{"formula": "α-cristobalite SiO2(101) with 4.9 single silanols per nm²", "case": "band of the O-H stretch of OH bonded to Hf (2 modes per cell) at the reacting site before the step O-Hf(NEtMe)(OH)2* + H2O → O-Hf(OH)3* + HNEtMe (earlier: Hf(NEtMe)4 binds at O-H and loses NEtMe as HNEtMe, then H2O replaces the grafted group's NEtMe with OH, releasing HNEtMe (twice)), 1.6 nm² cell", "xc": "rev-vdW-DF2", "remark": "not checked against measurements", "absolute IR intensity A per cell (E-field perpendicular to the surface) [km/mol]": 14}